Simulation summary

Within LAK with a full core hole on r2SCAN geometries, an O atom (neighbours Ga at 1.83 Å (which has 4 O), Ga at 1.84 Å (4 O), In at 2.17 Å (5 O)) in InGaZnO$_4$ (amorphous, quench rate = 270 K/ps) (defect-free quenched configuration #6, spectral broadening 1 eV, measured ZnO peak used as the energy calibration standard) (remark: not checked against measurements; a learned potential made the glass) is found to have an O K-edge absorption cross section at the 1st of 2 peaks of 0.96 Mb and a σ$_{peak}$ (O K-edge, 2nd of 2 peaks) of 1.01 Mb. Within LAK with a full core hole on r2SCAN geometries, an O atom (neighbours Ga at 1.81 Å (which has 4 O), Ga at 1.89 Å (5 O), Ga at 2.03 Å (5 O); 2.26 Å from the defect) at an O vacancy (charge +2; the missing O was bonded to 3 Ga; nearest metals Ga at 2.2 Å, Ga at 2.5 Å, Ga at 2.6 Å, Ga at 3.1 Å and Zn at 3.1 Å) in amorphous oxide of Ga and Zn in the atomic ratio 5:1 (1 eV smearing, energy calibration from the experimental ZnO peak position) (remark: not checked against measurements; a learned potential made the glass) is found to have an O K-edge absorption cross section at the 1st of 3 peaks of 0.92 Mb, a σ$_{peak}$ (O K-edge, 2nd of 3 peaks) of 0.75 Mb and a σ$_{abs}$ at the 3rd of 3 O K-edge peaks of 0.44 Mb.